According to SCAN, rock-salt GaN (under 10 GPa) has an enthalpy relative to the P63/mmc structure of 113.8 meV/atom.
According to PBE+D3(BJ), SiO₂ in P4₁2₁2 (under 4 GPa) has an enthalpy relative to the P63/mmc structure of -139.2 meV/atom.